DFT results

Q: What does r²SCAN give for S trapped at a vacancy of Ti in TiN (space group Fm-3m) (S next to 2 N)?
A: The shortest sulfur-nitrogen distance is 1.68 Å and the S–vacancy distance (vacancy on the nearest ideal Ti site) is 0.95 Å.